First-principles data

SiO2(101) (α-cristobalite, OSiMe3: 2.4 nm⁻², OH: 2.4 nm⁻²), C atom (in a molecule with no bond to the surface; bonded to 3 H and C; 0.5 Å below the adsorbate-free surface's top heavy atom) of intact adsorbed Hf(MeCp)2Me(OMe), coverage = 0.61/nm2; PBEsol ΔSCF on r²SCAN+rVV10 geometries (remark: not checked against measurements; one of several forms of this termination); core-level C 1s binding-energy shift (relative to C bonded to 3 H and C in gaseous Hf(MeCp)2Me(OMe), 1.50 Å from its heavy neighbour): -1.47 eV
pristine α-Al2O3(0001), C atom (bonded to 3 H and N; one of 4 alike) of intact adsorbed SiH2(NMe2)2, coverage = 0.73/nm2; HSE06 ΔSCF on r²SCAN+rVV10 geometries (remark: not checked against measurements; partly dissociated, with a bond stretched by over 18%; a bond of the surface opens); core-level C 1s binding-energy shift (relative to C bonded to 3 H and N in gaseous SiH2(NMe2)2): -0.51 eV
H/Si(100)-(2×1) (1 ML, one H per dimer atom), C atom (in C5H7NiO2; bonded to 3 H and C; one of 2 alike) of the adsorbed product of the step Si-H* + Ni(acac)2 → Si-Ni(acac)* + Hacac, coverage = 0.85/nm2; HSE06 ΔSCF on r²SCAN+rVV10 geometries (remark: not checked against measurements; the product may have lower forms); core-level C 1s binding-energy shift (relative to C bonded to 3 H and C in gaseous Ni(acac)2): -0.82 eV
4H-SiC [P63mc], Rh on Si's site, 4H polytype, charge +1, on the Si site with 4 C at 1.89 to 1.90 Å, atom: C with 3 Si at 1.90 Å and 1 Rh at 1.97 Å, 2.0 Å from the defect; HSE06 ΔSCF on r²SCAN geometries (remark: such values missed their lab check); core-level C 1s binding-energy shift (relative to the same site in the perfect crystal): 1.00 eV; core-level C 1s binding-energy shift (relative to the mean over C's sites in the perfect crystal): 1.02 eV
hydroxylated monoclinic HfO2(-111), with 2.3 terminal OH and 2.3 bridging OH per nm², C atom (bonded to H, 2 C and Ru; one of 5 alike) of intact adsorbed RuCpEt(CO)2, coverage 0.76 per nm²; PBEsol ΔSCF on r²SCAN+rVV10 geometries (remark: not checked against measurements); core-level C 1s binding-energy shift (relative to C bonded to H, 2 C and Ru in gaseous RuCpEt(CO)2): -0.33 eV
bare TiN(100), C atom (bonded to O and Ru, and to Ti of the surface; one of 2 alike) of intact adsorbed RuCpEt(CO)2, coverage 0.86 per nm²; r²SCAN ΔSCF on r²SCAN+rVV10 geometries (remark: not checked against measurements); core-level C 1s binding-energy shift (relative to C bonded to O and Ru in gaseous RuCpEt(CO)2, after adding the adsorbate-free surface's work function): -4.57 eV; initial-state part of the C 1s shift (relative to C bonded to O and Ru in gaseous RuCpEt(CO)2, after adding the adsorbate-free surface's work function): -1.31 eV; final-state (screening) part of the C 1s shift (relative to C bonded to O and Ru in gaseous RuCpEt(CO)2, after adding the adsorbate-free surface's work function): -3.26 eV
SiO2 on the polar faces of 4H-SiC, C atom (bonded to 1 Cl at 1.77 Å and 3 Si at 1.87 to 1.88 Å; bonded to the added Cl; 1.0 Å into the 4H-SiC from the interface at the C face (000-1) of 4H-SiC) at a C dangling bond (backed by three Si) with added Cl (charge 0; 0.1 Å into the 4H-SiC from the interface at the C face (000-1) of 4H-SiC) in a stack; HSE06 ΔSCF (remark: atoms' shifts narrowly missed their lab check; one small model of the interface); core-level C 1s binding-energy shift (relative to the same atom without the defect): 1.19 eV
bare cubic TaN(100), distorted, C atom (bonded to H, C and S, and to Ta of the surface; one of 2 alike) of intact adsorbed thiophene, coverage 0.65 per nm²; PBEsol ΔSCF on r²SCAN+rVV10 geometries (remark: not checked against measurements; the thin slab distorts; the surface is metastable, as it has a lower form; the slab is probably too thin, so it may be 0.4 eV off); core-level C 1s binding-energy shift (relative to C bonded to H, C and S in gaseous thiophene, after adding the adsorbate-free surface's work function): -2.63 eV